DFT results

marcasite-type RuN<sub>2</sub>, C substitutional on N (C<sub>N</sub>), C doping level: 12.5% | r2SCAN | lattice parameter along the a axis: 4.027 Å | b-axis lattice constant: 4.850 Å | unit-cell parameter c: 2.786 Å | mean dopant–nearest-neighbour distance: 1.305 Å | relative change in volume per atom: 0.659 %
SrHfV<sub>2</sub>O<sub>8</sub> (C2/m), N substitutional on O (N<sub>O</sub>) (site 2 of 3), 1 out of 32 | HSE06 | lattice parameter along the a axis: 8.998 Å | b-axis lattice constant: 5.703 Å | unit-cell parameter c: 7.299 Å | mean dopant–nearest-neighbour distance: 1.727 Å | relative change in volume per atom: 0.545 %
kyanite (Al<sub>2</sub>SiO<sub>5</sub>), Hg substitutional on Al (Hg<sub>Al</sub>) (site 2 of 4), 1 out of 8 | HSE06 | lattice parameter along the a axis: 5.722 Å | b-axis lattice constant: 7.262 Å | unit-cell parameter c: 7.909 Å | mean distance between the dopant and its 6 nearest neighbours: 2.178 Å | relative change in volume per atom: 5.478 %
Ti<sub>2</sub>Si<sub>5</sub>C<sub>7</sub> (R3m), N substitutional on C (N<sub>C</sub>) (site 6 of 7), N doping level: 14.3% | r2SCAN | lattice parameter along the a axis: 3.129 Å | unit-cell parameter c: 54.38 Å | mean distance between the dopant and its 4 nearest neighbours: 1.935 Å | relative change in volume per atom: -1.193 %
Sn2Pt3S2Se8 (P3m1) | r2SCAN+D3(BJ) | lattice parameter along the a axis: 3.729 Å | unit-cell parameter c: 27.92 Å
chalcopyrite ZnSiAs<sub>2</sub>, Ga substitutional on Si (Ga<sub>Si</sub>), 1 out of 8 | r2SCAN | lattice parameter along the a axis: 5.592 Å | unit-cell parameter c: 11.05 Å | mean distance between the dopant and its 4 nearest neighbours: 2.436 Å | relative change in volume per atom: 0.535 %
BeZnSi<sub>2</sub>As<sub>4</sub> (I-4), Hg substitutional on Zn (Hg<sub>Zn</sub>), 1 out of 4 | r2SCAN | lattice parameter along the a axis: 5.501 Å | unit-cell parameter c: 10.84 Å | mean distance between the dopant and its 4 nearest neighbours: 2.564 Å | relative change in volume per atom: 1.518 %
Mn<sub>3</sub>Fe<sub>3</sub>Ge<sub>2</sub> (P-6m2) | r2SCAN | lattice parameter along the a axis: 5.319 Å | unit-cell parameter c: 4.261 Å
Fe<sub>5</sub>Al<sub>2</sub>Si (Fmmm), Ga substitutional on Si (Ga<sub>Si</sub>), 1 out of 4 | PBEsol | lattice parameter along the a axis: 5.573 Å | b-axis lattice constant: 5.571 Å | unit-cell parameter c: 11.24 Å | mean distance between the dopant and its 8 nearest neighbours: 2.415 Å | relative change in volume per atom: 0.796 %
Sn<sub>2</sub>As<sub>2</sub>Te<sub>5</sub> (P-3m1), P substitutional on As (P<sub>As</sub>), P doping level: 12.5% | r2SCAN+rVV10 | lattice parameter along the a axis: 4.219 Å | unit-cell parameter c: 17.28 Å | mean distance between the dopant and its 6 nearest neighbours: 2.900 Å | relative change in volume per atom: -0.103 %
GaPOS<sub>3</sub> (P1) | HSE06 | lattice parameter along the a axis: 5.316 Å | b-axis lattice constant: 5.639 Å | unit-cell parameter c: 5.729 Å
MnPdNi6 (P-6m2) | r2SCAN | lattice parameter along the a axis: 5.086 Å | unit-cell parameter c: 4.124 Å | ρ<sub>calc</sub>: 9.230 g/cm^3 | average nearest-neighbor distance: 2.494 Å | Ni–neighbour distance averaged over the 12 closest atoms: 2.534 Å
Ba<sub>4</sub>PdAg<sub>3</sub> (Pmm2) | r2SCAN | lattice parameter along the a axis: 4.615 Å | b-axis lattice constant: 4.888 Å | unit-cell parameter c: 12.36 Å
Ag<sub>3</sub>O (P-31m) | r2SCAN | lattice parameter along the a axis: 5.322 Å | unit-cell parameter c: 4.970 Å [measured: a = 5.318, c = 4.951 Å]
MgNi<sub>2</sub>Si<sub>2</sub> (I4/mmm), In substitutional on Si (In<sub>Si</sub>), 1 out of 10 | r2SCAN | lattice parameter along the a axis: 3.835 Å | unit-cell parameter c: 9.726 Å | mean distance between the dopant and its 5 nearest neighbours: 2.523 Å | relative change in volume per atom: 3.431 %
MgS (F-43m) | HSE06 | lattice parameter along the a axis: 5.663 Å | ρ<sub>calc</sub>: 2.062 g/cm^3 | average nearest-neighbor distance: 2.452 Å | Mg–neighbour distance averaged over the 4 closest atoms: 2.452 Å [measured: a = 5.62 Å (zincblende); MgS (cubic, Fm-3m): density 2.68 g/cm³ (298 K)]
ordered In<sub>0.5</sub>Ga<sub>0.5</sub>As (I-42m), Pb substitutional on Ga (Pb<sub>Ga</sub>) (site 2 of 2), Pb doping level: 12.5% | r2SCAN | lattice parameter along the a axis: 5.956 Å | unit-cell parameter c: 23.67 Å | mean distance between the dopant and its 4 nearest neighbours: 2.763 Å | relative change in volume per atom: 2.882 %
ordered In<sub>0.375</sub>Ga<sub>0.625</sub>N (Cm), Zn substitutional on In (Zn<sub>In</sub>) (site 2 of 3), 1 out of 6 | r2SCAN | lattice parameter along the a axis: 10.74 Å | b-axis lattice constant: 6.560 Å | unit-cell parameter c: 5.734 Å | mean distance between the dopant and its 4 nearest neighbours: 2.036 Å | relative change in volume per atom: -1.686 %
chalcopyrite-type ZnSnP<sub>2</sub>, Bi substitutional on P (Bi<sub>P</sub>), Bi doping level: 6.25% | HSE06 | lattice parameter along the a axis: 5.717 Å | unit-cell parameter c: 11.44 Å | mean distance between the dopant and its 4 nearest neighbours: 2.722 Å | relative change in volume per atom: 2.705 %
Si5Ge3Sn2 (Imm2) | r2SCAN | lattice parameter along the a axis: 4.046 Å | b-axis lattice constant: 4.049 Å | unit-cell parameter c: 28.79 Å
RuIr<sub>3</sub> (P6<sub>3</sub>/mmc), Co substitutional on Ir (Co<sub>Ir</sub>), 1 out of 18 | PBEsol | lattice parameter along the a axis: 5.415 Å | unit-cell parameter c: 4.333 Å | mean distance between the dopant and its 12 nearest neighbours: 2.670 Å | relative change in volume per atom: -0.955 %
half-Heusler MgNiSb (F-43m), Cd substituting for Mg, 12.5% Cd | r2SCAN | lattice parameter along the a axis: 6.049 Å | mean distance between the dopant and its 4 nearest neighbours: 2.631 Å | relative change in volume per atom: 0.792 %
half-Heusler TiPtGe (F-43m), Ca substituting for Ti, 1 in 8 | r2SCAN | lattice parameter along the a axis: 6.006 Å | mean distance between the dopant and its 4 nearest neighbours: 2.735 Å | relative change in volume per atom: 2.830 %
Pd<sub>3</sub>NiSe<sub>8</sub> (C2/m), S substitutional on Se (S<sub>Se</sub>) (site 2 of 3), 1 out of 24 | r2SCAN+D3(BJ) | lattice parameter along the a axis: 9.778 Å | b-axis lattice constant: 7.385 Å | unit-cell parameter c: 8.031 Å | mean distance between the dopant and its 3 nearest neighbours: 2.372 Å | relative change in volume per atom: -0.430 %
PbSnSSe (R-3m) | r2SCAN | lattice parameter along the a axis: 4.242 Å | unit-cell parameter c: 41.53 Å
YAgOSe (R-3m), Cl substitutional on Se (Cl<sub>Se</sub>), 1 out of 8 | r2SCAN | lattice parameter along the a axis: 3.922 Å | unit-cell parameter c: 33.73 Å | mean distance between the dopant and its 10 nearest neighbours: 2.991 Å | relative change in volume per atom: 0.382 %
C (Fd-3m), P substituting for C, 1 in 32 | r2SCAN | lattice parameter along the a axis: 3.618 Å | mean distance between the dopant and its 4 nearest neighbours: 1.714 Å | relative change in volume per atom: 4.698 %
Pb<sub>2</sub>SnSe<sub>3</sub> (P2/m), I substitutional on Se (I<sub>Se</sub>) (site 3 of 4), 1 out of 12 | PBEsol | lattice parameter along the a axis: 6.109 Å | b-axis lattice constant: 6.089 Å | unit-cell parameter c: 9.582 Å | mean distance between the dopant and its 6 nearest neighbours: 3.242 Å | relative change in volume per atom: 2.724 %
Be<sub>2</sub>La<sub>2</sub>O<sub>5</sub> (C2/c), Br substitutional on O (Br<sub>O</sub>) (site 3 of 4), 1 out of 20 | HSE06 | lattice parameter along the a axis: 7.639 Å | b-axis lattice constant: 7.405 Å | unit-cell parameter c: 7.765 Å | mean distance between the dopant and its 2 nearest neighbours: 2.321 Å | relative change in volume per atom: 7.449 %
jimboite (Mn<sub>3</sub>B<sub>2</sub>O<sub>6</sub>), N substitutional on O (N<sub>O</sub>) (site 2 of 2), 1 out of 24 | HSE06 (remark: not the ground state) | lattice parameter along the a axis: 4.626 Å | b-axis lattice constant: 5.664 Å | unit-cell parameter c: 8.759 Å | mean dopant–nearest-neighbour distance: 1.443 Å | relative change in volume per atom: -0.503 %
MnFeCo<sub>2</sub>Ni<sub>4</sub> (P-4m2), Li substitutional on Mn (Li<sub>Mn</sub>), 1 out of 4 | r2SCAN | lattice parameter along the a axis: 3.526 Å | unit-cell parameter c: 7.093 Å | mean distance between the dopant and its 12 nearest neighbours: 2.491 Å | relative change in volume per atom: -0.347 %
CaCoGa4 (P21/m) | r2SCAN | lattice parameter along the a axis: 4.051 Å | b-axis lattice constant: 6.509 Å | unit-cell parameter c: 8.043 Å